DFT results

Task: estimate the hybrid DFT (HSE06) result for V$_{9}$Ir (C2/m).
Answer: density of states within about 0.2 eV of the Fermi level 0.854 states/eV per atom

Task: estimate the DFT (r2SCAN) result for monoclinic Y2MoWAs6 (No. 6).
Answer: energy of mixing from YWAs3 and YMoAs3 in the P21/m structure 0.192 meV/atom

Q: What does hybrid DFT (HSE06) give for the (11-20) surface of Ti4C2AsP (P-6m2) (6.3 Å film)?
A: The work function is 3.96 eV.

Task: estimate the DFT (r2SCAN) result for hafnium incorporated on the calcium sublattice (HfCa) in Ba$_{2}$CaMg$_{3}$ (P4/mmm) (1 out of 4).
Answer: density of states within about 0.4 eV of the Fermi level 0.913 states/eV per atom